First-principles data

RhPd3 (space group Pm-3m), neutral Rh vacancy, 32-atom cell; r2SCAN; average displacement of first-nearest-neighbor atoms away from the defect site -0.017 Å; maximum change in position of a host atom 0.017 Å
LaMn2BSi2 (space group P4/mmm), neutral Si-on-Mn antisite, 24-atom cell; r2SCAN; average displacement of first-nearest-neighbor atoms away from the defect site 0.006 Å; maximum change in position of a host atom 0.107 Å
rhombohedral CoPt₂Al₄ (space group #166), neutral Al antisite on the Pt site (Al(Pt)), supercell of 28 atoms; r2SCAN; average displacement of first-nearest-neighbor atoms away from the defect site 0.029 Å; maximum change in position of a host atom 0.166 Å
orthorhombic Sr₃MnN₃ (space group #63), neutral N vacancy (V(N)) (site 2 of 2), supercell of 28 atoms; r2SCAN; average displacement of first-nearest-neighbor atoms away from the defect site 0.127 Å; maximum change in position of a host atom 0.163 Å
tetragonal Ti₃Au₂In (space group #123), neutral Ti antisite on the In site (Ti(In)), supercell of 24 atoms; r2SCAN; average displacement of first-nearest-neighbor atoms away from the defect site -0.015 Å; maximum change in position of a host atom 0.029 Å
orthorhombic MnFePt₂Ni₄ (space group #25), neutral Pt antisite on the Ni site (Pt(Ni)) (site 1 of 4), supercell of 32 atoms; r2SCAN; average displacement of first-nearest-neighbor atoms away from the defect site 0.040 Å; maximum change in position of a host atom 0.063 Å
orthorhombic Si₂GeSn (space group #25), neutral Sn vacancy (V(Sn)) (next to 2 Ge and 2 Sn), supercell of 32 atoms; PBEsol; average displacement of first-nearest-neighbor atoms away from the defect site -0.407 Å; maximum change in position of a host atom 0.542 Å
monoclinic CaPt₄Au₈ (space group #12), neutral Au antisite on the Pt site (Au(Pt)), supercell of 26 atoms; r2SCAN; average displacement of first-nearest-neighbor atoms away from the defect site 0.032 Å; maximum change in position of a host atom 0.084 Å
monoclinic Zr₂Te (space group #12), neutral Zr vacancy (V(Zr)) (next to 5 Te and 8 Zr), supercell of 36 atoms; r2SCAN; average displacement of first-nearest-neighbor atoms away from the defect site -0.001 Å; maximum change in position of a host atom 0.155 Å
triclinic CuAl₇ (space group #1), neutral Al vacancy (V(Al)) (next to 11 Al and 1 Cu), supercell of 32 atoms; r2SCAN; average displacement of first-nearest-neighbor atoms away from the defect site -0.041 Å; maximum change in position of a host atom 0.133 Å
cubic GdV₄Mn₃O₁₂ (space group #204), neutral Mn vacancy (Vac(Mn)), supercell of 40 atoms; PBEsol; average displacement of first-nearest-neighbor atoms away from the defect site 0.182 Å; maximum change in position of a host atom 0.182 Å
MgCd4S3Se2 (space group P1), neutral Se-on-S antisite (next to 1 Cd and 3 Mg), 30-atom cell; PBEsol; average displacement of first-nearest-neighbor atoms away from the defect site 0.087 Å; maximum change in position of a host atom 0.094 Å
monoclinic Sr₆SeTe₅ (space group #12), neutral Te vacancy (V(Te)) (site 1 of 3), supercell of 36 atoms; r2SCAN; average displacement of first-nearest-neighbor atoms away from the defect site -0.058 Å; maximum change in position of a host atom 0.086 Å
tetragonal Pd₉CuIn₂ (space group #123), neutral Cu antisite on the Pd site (Cu(Pd)) (site 2 of 4), supercell of 24 atoms; r2SCAN; average displacement of first-nearest-neighbor atoms away from the defect site -0.020 Å; maximum change in position of a host atom 0.091 Å
tetragonal SrFe₂PAs (space group #107), neutral Sr vacancy (V(Sr)), supercell of 25 atoms; r2SCAN; average displacement of first-nearest-neighbor atoms away from the defect site -0.018 Å; maximum change in position of a host atom 0.129 Å
tetragonal YMnRuC₂ (space group #119), neutral Y vacancy (V(Y)), supercell of 25 atoms; PBEsol; average displacement of first-nearest-neighbor atoms away from the defect site -0.014 Å; maximum change in position of a host atom 0.151 Å
monoclinic Y₃Pt₂Zn₉ (space group #12), neutral Zn vacancy (V(Zn)) (8-fold site), supercell of 28 atoms; r2SCAN; average displacement of first-nearest-neighbor atoms away from the defect site -0.028 Å; maximum change in position of a host atom 0.226 Å
Ti3Zn2N (space group P4132), neutral Zn vacancy, 24-atom cell; r2SCAN; average displacement of first-nearest-neighbor atoms away from the defect site 0.013 Å; maximum change in position of a host atom 0.087 Å
tetragonal InGa₂Al₂P₅ (space group #119), neutral P vacancy (V(P)) (next to 2 Al and 2 Ga), supercell of 30 atoms; r2SCAN; average displacement of first-nearest-neighbor atoms away from the defect site -0.137 Å; maximum change in position of a host atom 0.557 Å
K3Cu3As2 (space group R-3m), neutral Cu-on-As antisite, 32-atom cell; r2SCAN; average displacement of first-nearest-neighbor atoms away from the defect site 0.077 Å; maximum change in position of a host atom 0.468 Å
Ta2W3MoN6 (space group P3m1), neutral N vacancy (next to 4 W), 48-atom cell; r2SCAN; average displacement of first-nearest-neighbor atoms away from the defect site -0.157 Å; maximum change in position of a host atom 0.174 Å
rhombohedral Pt₃Au (space group #166), neutral Au vacancy (V(Au)), supercell of 36 atoms; r2SCAN; average displacement of first-nearest-neighbor atoms away from the defect site -0.056 Å; maximum change in position of a host atom 0.073 Å
trigonal Au₄AgCu₂Sn₅ (space group #156), neutral Au vacancy (V(Au)) (site 2 of 4), supercell of 36 atoms; r2SCAN; average displacement of first-nearest-neighbor atoms away from the defect site -0.119 Å; maximum change in position of a host atom 0.145 Å
cubic cadmium polonide (CdPo) (space group #216), neutral Cd antisite on the Po site (Cd(Po)), supercell of 32 atoms; r2SCAN; average displacement of first-nearest-neighbor atoms away from the defect site -0.021 Å; maximum change in position of a host atom 0.021 Å
monoclinic In₆AlP₄As₃ (space group #8), neutral As antisite on the P site (As(P)) (site 4 of 4), supercell of 42 atoms; r2SCAN; average displacement of first-nearest-neighbor atoms away from the defect site 0.061 Å; maximum change in position of a host atom 0.062 Å
triclinic Y₆Sb₂AsTe₃ (space group #2), neutral Te vacancy (V(Te)) (site 2 of 2), supercell of 36 atoms; r2SCAN; average displacement of first-nearest-neighbor atoms away from the defect site -0.032 Å; maximum change in position of a host atom 0.070 Å
CaSnAs2O8 (space group C2/m), neutral As vacancy, 48-atom cell; HSE06; average displacement of first-nearest-neighbor atoms away from the defect site -0.419 Å; maximum change in position of a host atom 1.717 Å
tetragonal ZnAl (space group #129), neutral Al vacancy (V(Al)), supercell of 32 atoms; r2SCAN; average displacement of first-nearest-neighbor atoms away from the defect site -0.047 Å; maximum change in position of a host atom 0.070 Å
V3Fe3Al2 (space group R3m), neutral Fe vacancy (site 3 of 3), 32-atom cell; r2SCAN (remark: doubtful: a label or description may not fit the structure that was computed); average displacement of first-nearest-neighbor atoms away from the defect site -0.001 Å
monoclinic Au₇CuIn₂Sb₂ (space group #12), neutral Cu antisite on the In site (Cu(In)), supercell of 24 atoms; PBEsol; average displacement of first-nearest-neighbor atoms away from the defect site -0.094 Å; maximum change in position of a host atom 0.235 Å
tetragonal Ru₄Rh₅ (space group #139), neutral Rh vacancy (V(Rh)) (next to 6 Rh and 6 Ru), supercell of 27 atoms; r2SCAN; average displacement of first-nearest-neighbor atoms away from the defect site -0.002 Å; maximum change in position of a host atom 0.060 Å
rhombohedral CoCu₂Al₄ (space group #166), neutral Al antisite on the Cu site (Al(Cu)), supercell of 28 atoms; r2SCAN; average displacement of first-nearest-neighbor atoms away from the defect site 0.037 Å; maximum change in position of a host atom 0.085 Å